With r2SCAN+rVV10, we obtain for a zero-bias MIM junction of FE Hf0.5Zr0.5O2(001) (Pca2_1) with W(110) on both sides (8 cation planes thick, ordered alloy, bcc W strained to fit the film, abrupt single-domain model, polarization counted from cubic fluorite, with Ti in place of all the outermost cations at its top interface) (remark: not checked against measurements; such voltages were far off in lab checks, mostly with the wrong sign) a built-in voltage (top electron barrier minus bottom, at zero displacement field) of 0.06 V.
Calculations on a zero-bias MIM junction of FE Hf0.5Zr0.5O2(111) (Pca2_1) with Ru(0001) on both sides (6 cation planes thick, ordered alloy, hcp Ru strained to fit the film, abrupt single-domain model, polarization counted from cubic fluorite, with Si in place of all the outermost cations at its top interface) with TASK on r2SCAN+rVV10 geometries (remark: not checked against measurements; such voltages were far off in lab checks, mostly with the wrong sign) yield a built-in voltage (top electron barrier minus bottom, at zero displacement field) of 0.11 V.
Calculations on a zero-bias MIM junction of FE Hf0.5Zr0.5O2(001) (Pca2_1) with Mo(110) on both sides (8 cation planes thick, ordered alloy, bcc Mo strained to fit the film, abrupt single-domain model, polarization counted from cubic fluorite, with 1/2 O added and 1/2 H added for each outermost cation at its top interface) with TASK on r2SCAN+rVV10 geometries (remark: not checked against measurements; such voltages were far off in lab checks, mostly with the wrong sign) yield a built-in voltage (top electron barrier minus bottom, at zero displacement field) of 0.17 V.
With TASK on r2SCAN+rVV10 geometries, we obtain for a shorted capacitor of wurtzite Al0.67Sc0.33N (0001) between Al(111) electrodes (8 cation planes thick, ordered alloy with zigzag chains of the rarer cation, fcc Al strained to fit the film, abrupt single-domain model, with 1/3 N added for each outermost cation at its top interface) (remark: not checked against measurements; an electrode reconstructed; such voltages were far off in lab checks, mostly with the wrong sign) a built-in voltage (top electron barrier minus bottom, at zero displacement field) of -0.16 V.